CdSn4Te5(1 0 0) slab in I4/m, #87, 14.8 Å film | HSE06 (remark: doubtful) | theoretical band gap 0.22 eV
VMo in Pm-3m, #221 | r2SCAN | density of states within about 0.4 eV of the Fermi level 0.827 states/eV per atom